Computed values

Crystal; Symmetry; Theory; Bulk modulus [GPa]
Ga8Ag3CuV2Zr2; Fmm2; MACE-MPA-0 (machine-learned potential); 97
PbCdP2; I-42d; optB88-vdW; 50
Ni5Fe; Cmmm; PBEsol; 226
TaW3Mo2N6; P3m1; SevenNet-0 (machine-learned potential); 251